We ran r2SCAN with a full core hole on an O atom (neighbours Zn at 1.91 Å (which has 4 O), In at 2.09 Å (5 O), In at 2.10 Å (5 O); 1.72 Å from the defect) at an O vacancy (charge +2; the missing O was bonded to 3 In and 1 Zn; nearest metals Zn at 2.4 Å, In at 2.4 Å, In at 2.5 Å, In at 2.7 Å and In at 2.9 Å) in a-In–Ga–Zn–O with cation ratio In:Ga:Zn = 1:3:6 (1 eV broadening, energy scale calibrated to ZnO's measured peak) (remark: not checked against measurements; a learned potential made the glass; includes a lasting rearrangement of the glass) and found that its O K-edge XAS peak cross-section (1st of 3 peaks) is 1.13 Mb, its oxygen K-edge photoabsorption cross section at peak 2 of 3 is 0.51 Mb and its oxygen K-edge X-ray absorption cross section at peak 3 of 3 is 0.59 Mb.
We ran optB88-vdW//rev-vdW-DF2 on Al(CH3)2 adsorbed on Al/Sc-terminated Al3Sc(111) precovered with 8.6 CH3 per nm² (1.16 nm² cell) (remark: the same calculation in rev-vdW-DF2 missed its lab check on clean surfaces) and found that its formation energy relative to Al(s), CH4(g) and H2(g) is 1.31 eV and its shift in adsorption energy vs. the clean surface (positive if weaker) is 1.16 eV.
We ran r2SCAN on an O atom (bonded to 1 Ga and 3 Zn; 2.87 Å from the defect) at interstitial H (charge -1; as H on metal; nearest metals Ga at 1.6 Å, Zn at 1.8 Å, Ga at 2.9 Å, Ga at 3.2 Å and Zn at 3.2 Å) in amorphous Ga-Zn oxide (Ga:Zn = 2:1) (remark: not checked against measurements; a learned potential made the glass; usually not the lowest form at this charge; without the cell's charged background, about 0.2 eV higher per unit of positive charge; with the core hole its sign may differ) and found that its initial-state O 1s core-level shift (CLS) from the mean O binding energy in the defect-free film is -0.86 eV and its change in the atom's initial-state O 1s binding energy on introducing the defect is -0.18 eV.
When Sb impurity in Ag (Fm-3m) is calculated with optB86b-vdW on r2SCAN geometries (remark: the same calculation in r2SCAN missed its lab check on differences between solutes), the activation energy for vacancy-mediated diffusion at equilibrium, referenced to the most stable site is 1.45 eV.
We ran r2SCAN on Os on the Ti site in rutile TiO2 (P42/mnm) (net spin 0 μB at charge +4 and 1 μB at charge +3) (remark: an unsure charge correction; depends on the cell's size; such values missed their lab check) and found that its emission FWHM at 0 K for electron capture in charge state +4 is 0.51 eV.
We ran r2SCAN+rVV10 on WCl6 adsorbed on H-terminated Si(111), with one H on each top Si atom (coverage 0.87 per nm², intact) (remark: not checked against measurements; the gap nearly closes, so it's sensitive to the cell and method) and found that its energy of adsorption, negative when adsorption is favorable is -0.45 eV.
We ran r2SCAN on Mg on the Hf site paired with Nb on the Hf site in monoclinic HfO2 (P21/c) (charge -1, atom: O with 1 Nb at 1.87 Å, 1 Hf at 2.08 Å and 1 Mg at 2.27 Å, 1.9 Å from the defect) and found that its O Bader charge q (ground state) is -1.20 e and its change in O Bader charge relative to the perfect crystal is 0.09 e.
We ran LC-ωPBE-D3(BJ)/SMD//B3LYP-D4 on the aqueous-phase reaction of Ge(OH)3-OH with water that breaks the Ge–O bond (3 further explicit waters, in pure water, associative path) (remark: this method missed its lab check) and found that its free energy of the pre-reaction complex with respect to the isolated reactants at 25 °C is 16.8 kJ/mol, its Gibbs free energy of the first transition state (Ge-O bond formation) relative to the separated reactants at 25 °C is 38.8 kJ/mol, its Gibbs free energy at 25 °C of adduct intermediate Int1 referenced to the infinitely separated reactants is 37.0 kJ/mol, its Gibbs free energy of the second intermediate (adduct) relative to the separated reactants at 25 °C is 63.9 kJ/mol, its free energy of adduct intermediate IM3 with respect to the isolated reactants at 25 °C is 37.5 kJ/mol and its relative free energy of the product complex (PC) at 25 °C, with the sum of the isolated reactants set to zero is 15.4 kJ/mol.
We ran HSE06 on interstitial Fe in Al8SbAs7 (F-43m) (an ordered alloy) and found that its Fe–As nearest-neighbour bond length for charge +2 is 2.48 Å, its Fe–Al nearest-neighbour bond length for charge +1 is 2.60 Å and its Fe–Al nearest-neighbour bond length for charge 0 is 2.51 Å.
When the transition state for diffusion of N into the stepped Mo(321) surface (the most weakly bound atom of an adsorbed layer of 5.4 N atoms/nm² (3 per cell), with the others left on the surface, between its most stable site up to 2.15 Å deep and that 2.15 to 4.3 Å deep) is calculated with rev-vdW-DF2, the height of N relative to the top atomic plane of the clean surface is -3.68 Å, the shortest d(N–Mo) is 1.94 Å, the minimum separation between this N and the remaining N adatoms is 4.49 Å and the AIM atomic charge q_N is -1.33 e.
When the O_i–S_Ru defect pair in Ru (P63/mmc) (96-site supercell, 3.34 Å apart, sharing no host neighbours, O beside 4 Ru) is calculated with r2SCAN (remark: not checked against measurements; the interaction reaches far, so further shells and periodic images may matter), the binding energy of the complex (positive if association is favoured) is 0.348 eV.
When an O atom (bonded to 4 In; 2.62 Å from the defect) at an O vacancy (charge +2; the missing O was bonded to 3 In and 1 Zn; nearest metals Zn at 2.2 Å, In at 2.4 Å, In at 2.5 Å, In at 2.6 Å and In at 3.0 Å) in a-In–Ga–Zn–O with cation ratio In:Ga:Zn = 5:1:3 is calculated with HSE06 on r2SCAN geometries (remark: such values missed their lab check; a learned potential made the glass), the ¹⁷O quadrupolar coupling constant C_Q is 3.31 MHz.